{"compound": "a-InGaZnO4 (cooling rate 3 K/ps)", "system": "O atom (bonded to 1 In, 1 Ga and 1 Zn; 3.68 Å from the defect) at an O vacancy (charge +2; the missing O was bonded to 1 In, 1 Ga and 2 Zn; nearest metals Zn at 1.8 Å, Zn at 1.8 Å, Ga at 2.7 Å, In at 3.0 Å and Zn at 3.0 Å)", "method": "LAK on r2SCAN geometries", "remark": "such values missed their lab check; a learned potential made the glass; includes a lasting rearrangement of the glass", "oxygen-17 quadrupolar coupling C_Q [MHz]": 2.01}